Computed values

According to DD-PBE0, one F atom replacing one O atom in a-InGaZnO4 (mean of the values at the individual sites) (remark: a learned potential made the glass; not checked against measurements; some sites trap no further electrons; some of its traps are shallow in r2SCAN, and may ionise in a larger cell) has a transition level below conduction band (+1/-1) of -0.40 eV.